{"compound": "Si (elemental silicon)", "system": "oxygen interstitial adjacent to a substitutional platinum dopant, charge 0, Cs symmetry, local vibrational mode: the highest of 2, an asymmetric Si-O-Si stretch", "method": "HSE06 at r2SCAN's lattice", "harmonic wavenumber (64-site cell, one k-point) [cm-1]": 1102}
{"compound": "hydroxylated α-cristobalite SiO2(101) (single silanols, 4.9 OH/nm²)", "system": "band of the Si-O stretch of OH bonded to Si (mixed with the motion of the slab's own bonds; the higher in wavenumber of 2 such; one mode per cell) at the reacting site after the step O-H* + SiMe2(NMe2)2 → O-SiMe(NMe2)2* + CH4, computational cell 1.6 nm² in area", "method": "r2SCAN+rVV10", "remark": "such values missed their lab check in r2SCAN+rVV10; the product may have lower forms", "harmonic wavenumber [cm-1]": 960, "harmonic wavenumber with D in place of H [cm-1]": 955}